Computed values

[DD-PBE0 on HSE06 geometries] rutile TiO2 (space group P42/mnm), Mg on Ti's site, charge -1, spin 1/2, about Cs symmetry, nucleus: Ti with 6 O at 1.85 to 2.10 Å, 2.1 Å from the atom with the most spin (remark: this charge is never the stable one): isotropic HFCC of titanium-47 = 2.73 MHz, dipolar hyperfine constant T for ⁴⁷Ti (A∥ = a_iso + 2T) = -0.20 MHz, e²qQ/h of ⁴⁷Ti = -11.6 MHz, atomic spin population (Voronoi partitioning) = -0.024 electrons
[ωB97X-D3(BJ)] gaseous Cr(acac)2, name: bis(acetylacetonato)chromium: Cr–O distance (center to ligand) = 1.983 Å, smallest O–Cr–O bond angle = 89 °, maximum O–Cr–O valence angle = 180 °
[rev-vdW-DF2//r²SCAN+rVV10] CaF2(111), reaction Ca* + 2 F* + 2 CH4(g) → Ca vacancy + Ca(CH3)2(g) + 2 HF(g) at a top Ca atom (originally bonded to 7 F), 1.52 nm² cell (remark: r2SCAN+rVV10 missed its lab check on which materials etch): overall reaction energy per atom removed = 11.40 eV
[PBEsol (partly with r²SCAN force constants) + T-matrix and Boltzmann transport] 3C-silicon carbide, substitutional beryllium impurity at the carbon site (Be_C), neutral defect with 2 unpaired electrons, concentration 1 × 10²⁰ cm⁻³ (remark: the same calculation in r2SCAN missed its lab check; leaves out scattering by the defect's spin or reorientation; from a small supercell, whose images affect the defect strongly): average phonon-defect scattering rate at 2 THz = 3.7 ns⁻¹, average phonon-defect scattering rate at 3 THz = 60 ns⁻¹, average phonon-defect scattering rate at 4 THz = 310 ns⁻¹, average phonon-defect scattering rate at 6 THz = 220 ns⁻¹, average phonon-defect scattering rate at 8 THz = 190 ns⁻¹, average phonon-defect scattering rate at 12 THz = 140 ns⁻¹
[r²SCAN] amorphous oxide with a metal composition of In:Ga:Zn = 1:3:6, O atom (bonded to 1 In, 1 Ga and 2 Zn at 1.90 to 2.47 Å), defect-free, melt-quenched sample 4 (remark: such values missed their lab check; a learned potential made the glass): nuclear quadrupole coupling constant C_Q of ¹⁷O = 1.64 MHz, quadrupole asymmetry parameter η = 0.87
[transition-state theory on rev-vdW-DF2//r²SCAN+rVV10] TiN(111) with a full monolayer of O at the next-layer N lattice sites and 1/3 ML H bonded to O, bis(cyclopentadienyl)ruthenium adsorbed, lateral cell area 0.93 nm², under 10 Pa of gas (remark: not checked against measurements): base-10 logarithm of the equilibrium fractional coverage of the intact adsorbate at 250 °C, without reactions = -5.7
[r²SCAN-D4/SMD//B3LYP-D4] HF-mediated Si–O bond scission in the SiO2 model cluster Si(OH)3-OSiH3 in water, no further explicit waters, etchant at 1 mol/L, an alternative to the lowest path found, associative path (remark: this method missed its lab check): Gibbs free energy barrier at 25 °C (largest rise from the reactants or any preceding minimum) = 89.9 kJ mol⁻¹
[rev-vdW-DF2 on r²SCAN+rVV10 geometries] one Pt atom on free-standing monolayer 1H-MoS2 with O in place of one S of the upper face (remark: the same calculation in r2SCAN+rVV10 missed its lab check): binding energy at the most stable site, relative to the free atom (positive = bound) = 3.09 eV, penetration transition-state energy vs. free atom = 1.85 eV, energy at the most stable site relative to an adatom on the pristine sheet = -0.01 eV, transition-state energy of through-layer migration, adatom on the pristine layer as reference = 4.93 eV
[ωB97M-V//ωB97X-D3(BJ)] gaseous Mg(NH2)⁻, anion of: amidomagnesium: spin multiplicity of the ground state = 1
[PBEsol] pseudomorphic iron on gold (110) (remark: the same calculation in r2SCAN+rVV10 missed its lab check on wetting; a form with a torn or sheared substrate is lower): differential formation energy per atom of monolayer 1, unstrained bulk metal reference (wetting if negative) = 1.05 eV, energy per unit area to cover the bare substrate with one monolayer taken from the bulk metal = 1.43 J m⁻², cohesive energy per atom of the first monolayer on the substrate, including film–substrate bonding, vs. free atoms (positive = bound) = 4.60 eV
[r²SCAN+rVV10] isolated slab with 6 metal-atom layers built from bulk P21/c Hf0.5Zr0.5O2 in the (100) orientation, 1 HCl adsorbed on each side of the slab per 27 Å² cell, alternating Hf and Zr cation planes (remark: not checked against measurements; sensitive to the arrangement of H): average cation Bader charge in cation layer 1 (counted from the surface with the higher vacuum level) = 2.61 e, average cation Bader charge in cation layer 2 (counted from the surface with the higher vacuum level) = 2.66 e, average cation Bader charge in cation layer 3 (counted from the surface with the higher vacuum level) = 2.66 e, average cation Bader charge in cation layer 4 (counted from the surface with the higher vacuum level) = 2.66 e, average cation Bader charge in cation layer 5 (counted from the surface with the higher vacuum level) = 2.66 e, average cation Bader charge in cation layer 6 (counted from the surface with the higher vacuum level) = 2.61 e
[HSE06 + one-dimensional multiphonon theory] m-zirconia, substitutional cobalt impurity at the zirconium site (Co_Zr), total magnetization (μB): 5 for q = +2, 4 for q = +1 (remark: the same atoms are lower as another defect; the spin is unsure; the host also self-traps holes; such values missed their lab check badly, and real capture can be far faster): σp(T = 300 K) for direct multiphonon capture of a hole at a defect of charge +1 = 9e-19 cm², σp(T = 150 K) for direct multiphonon capture of a hole at a defect of charge +1 = 5.4e-20 cm², σp(T = 450 K) for direct multiphonon capture of a hole at a defect of charge +1 = 3.8e-18 cm², Cp (300 K, direct multiphonon capture, defect charge q = +1 before capture) = 5.8e-12 cm³/s, local Arrhenius activation energy of the cross-section for capturing a hole at charge +1, near 300 K = 0.10 eV
[harmonic transition-state theory on RPBE//rev-vdW-DF2] Si2H6(ads) → 2 SiH3(ads) on Rh(111) with 9.9 preadsorbed Si atoms per nm², simulation cell of 1.01 nm² in the surface plane (remark: the reactant is unbound in this method, so this means little): log10 of the rate constant of the forward reaction in s⁻¹ at 200 °C = 4.0, log10 of the rate constant of the forward reaction in s⁻¹ at 300 °C = 5.3, log10 of the rate constant of the forward reaction in s⁻¹ at 400 °C = 6.2
[ωB97X-D3(BJ)] gaseous SiH3(CH2Ph), name: (benzyl)silane: vibrational zero-point energy = 3.947 eV
[transition-state theory on r²SCAN+rVV10] O-Ru(EtCp)* on amorphous Ta2O5 (4.7 OH nm⁻²) formed from Ru(EtCp)2 and O-H* by EtCpH elimination, reaction Ru(EtCp)* + H2 → RuH(EtCp)* + H* (with that H on an atom that held the fragment), lateral cell area 1.27 nm², under 10 Pa of gas (remark: not checked against measurements; one patch of a glass that a learned potential made; the adsorbed molecule has a nearly broken bond; the product can fall back, so it assumes a further step that takes 1 s; the slab has a lower form): common logarithm of the net per-site reaction rate in s⁻¹ at 150 °C, competition from other reactions ignored = -14.1, common logarithm of the net per-site reaction rate in s⁻¹ at 250 °C, competition from other reactions ignored = -13.5, common logarithm of the net per-site reaction rate in s⁻¹ at 350 °C, competition from other reactions ignored = -13.0, common logarithm of the net per-site reaction rate in s⁻¹ at 450 °C, competition from other reactions ignored = -12.7
[transition-state theory with Eckart tunneling on ωB97M-V//ωB97X-D3(BJ)] gas-phase oxidative addition MoCp2 + H2 → MoH2Cp2 (remark: this method missed its lab check on rates; needs a change of spin, so may be far slower; may be far slower at low pressure; a path in another spin may be far faster): log10 of the fraction of collisions that react via the triplet pathway at 100 °C in the high-pressure limit = -14.3, log10 of the fraction of collisions that react via the triplet pathway at 200 °C in the high-pressure limit = -11.8, log10 of the fraction of collisions that react via the triplet pathway at 300 °C in the high-pressure limit = -10.1, log10 of the fraction of collisions that react via the triplet pathway at 400 °C in the high-pressure limit = -9.0
[ωB97M-V//ωB97X-D3(BJ)] cleavage of free SiH(SH)⁺ into Si(SH) and H with the charge retained on the H fragment (remark: not checked against measurements): ΔE of dissociation at 0 K = 7.86 eV
[r²SCAN+rVV10] an SnS-type monolayer of GeS, at +4% strain along the armchair axis with the other axis held, uniform polarization reversal at fixed lattice, at the transition state (remark: not checked against measurements): shortest Ge–S bond length for 5-coordinate Ge = 2.32 Å, longest Ge–S bond length (5-fold coordinated Ge) = 3.53 Å
[PBE0-D3(BJ)//ωB97X-D3(BJ)] dissociative ionization of gaseous IrH(PF3) into Ir(PF3) + H⁺ + 2 e⁻ by electron impact (remark: not checked against measurements; includes a large, rough spin-orbit shift): minimum energy thermochemically required for the reaction at 0 K = 16.33 eV
[LAK on r²SCAN geometries] amorphous oxide with a metal composition of In:Ga:Zn = 2:1:1, O atom (neighbours Ga at 1.86 Å (which has 3 O), Zn at 2.02 Å (4 O), In at 2.20 Å (6 O), Zn at 2.37 Å (6 O); 3.02 Å from the defect) at an O vacancy (charge +1; the missing O was bonded to 1 Ga and 2 Zn; nearest metals Ga at 1.8 Å, Zn at 2.0 Å, Zn at 2.8 Å, Zn at 3.0 Å and Zn at 3.3 Å) (remark: a learned potential made the glass; this form is never the stable one in HSE06): local s spin magnetization inside the PAW sphere = 0.005 electrons, p contribution to the atom's net spin in its projector augmented-wave (PAW) sphere = 0.061 electrons
[ωB97X-D3(BJ)] transition state for gas-phase ligand exchange between HfI4 and Al(CH3)3 to give Hf(CH3)I3 and Al(CH3)2I, spin multiplicity 1, reaction step 2/2: magnitude of the imaginary vibrational frequency = 56 cm⁻¹, Hirshfeld fragment charge (first reactant) = -0.05 e
[optB86b-vdW] 4-layer WS2 structure ordered AbA, BaB, AbA, BaB from bottom to top, stacking sequence read from the bottom up, capital letters denote anions (remark: not checked against measurements): E_VBM − E_vac (top side) = -5.366 eV, EC − E_vac,top = -4.230 eV
[PBEsol on HSE06 geometries] α-germanium, nitrogen on a lattice site (N_Ge), at the measured lattice, charge 0, spin 1/2, about C3v symmetry, nucleus: Ge with 4 Ge at 2.44 to 2.49 Å, 2.49 Å from the atom with the most spin, mean of 6 alike (remark: probably depends on the cell's size; sensitive to the k-mesh): atomic spin population (Voronoi partitioning) = 0.017 electrons
[transition-state theory on rev-vdW-DF2//r²SCAN+rVV10] amorphous Al2O3 with 7.2×10¹⁴ OH/cm², MoOCl4 adsorbed on a full inhibitor layer of acetylacetone (enol) (bound by Hacac + OH* → C5H7O2* + H2O; 3.6 per nm²), lateral cell area: 1.11 nm² (remark: not checked against measurements; one patch of a glass that a learned potential made; the adsorbed precursor is ionized, so this holds only at about one per cell; the slab has a lower form; with estimated vibrations): activation energy of non-dissociative desorption at 400 °C (Arrhenius) = 0.64 eV, 250 °C rate constant for desorption as the intact molecule, as log10(k/s⁻¹) = 10.4, 400 °C rate constant for desorption as the intact molecule, as log10(k/s⁻¹) = 11.8, 550 °C rate constant for desorption as the intact molecule, as log10(k/s⁻¹) = 12.6